First-principles data

We ran r2SCAN on orthorhombic SrCaSnSi2 [Pnma] and found that its modulus of rigidity is 32 GPa and its elastic modulus (E) is 78 GPa.
We ran r2SCAN+U on beta-MnO2 [P42/mnm] and found that its modulus of rigidity is 118 GPa and its elastic modulus (E) is 305 GPa.
When orthorhombic SrCaAlSi2 [Pnma] is calculated with PBEsol, the modulus of rigidity is 46 GPa and the elastic modulus (E) is 110 GPa.
When Ir3SbTe2 [P-3m1] is calculated with r2SCAN+D4, the modulus of rigidity is 21 GPa and the elastic modulus (E) is 60 GPa.
When orthorhombic Mn5GeO12 [Cmmm] is calculated with r2SCAN, the modulus of rigidity is 127 GPa and the elastic modulus (E) is 327 GPa.
We ran r2SCAN on cubic Li3Zn [Pm-3m] and found that its modulus of rigidity is 10.1 GPa and its elastic modulus (E) is 26.5 GPa.
We ran r2SCAN on hexagonal MoReB4 [P-6m2] and found that its modulus of rigidity is 259 GPa and its elastic modulus (E) is 614 GPa.
When tetragonal LaInTe [P4/nmm] is calculated with PBEsol, the modulus of rigidity is 24 GPa and the elastic modulus (E) is 62 GPa.
When triclinic Zn6Mn5Ge3N14 [P1] is calculated with r2SCAN, the modulus of rigidity is 70 GPa and the elastic modulus (E) is 185 GPa.
When cubic W4SiTe8 [F-43m] is calculated with r2SCAN+rVV10, the modulus of rigidity is 49 GPa and the elastic modulus (E) is 121 GPa.
When orthorhombic FeAlO2(OH)2 [Pmn2_1] is calculated with r2SCAN+rVV10, the modulus of rigidity is 61 GPa and the elastic modulus (E) is 154 GPa.
We ran r2SCAN on monoclinic La3Al2I4 [P2_1/m] and found that its modulus of rigidity is 10 GPa and its elastic modulus (E) is 24 GPa.
When tetragonal Zn5Ga9Ge5BN20 [I-4] is calculated with r2SCAN, the modulus of rigidity is 113 GPa and the elastic modulus (E) is 285 GPa.
When orthorhombic Mg2ZnS3 [Cmc2_1] is calculated with r2SCAN, the modulus of rigidity is 24 GPa and the elastic modulus (E) is 65 GPa.
When rhombohedral Cs2K2Se [R-3m] is calculated with r2SCAN, the modulus of rigidity is 3 GPa and the elastic modulus (E) is 8 GPa.
We ran r2SCAN+U on Rh2MoO6 [P42/mnm] and found that its modulus of rigidity is 101 GPa and its elastic modulus (E) is 269 GPa.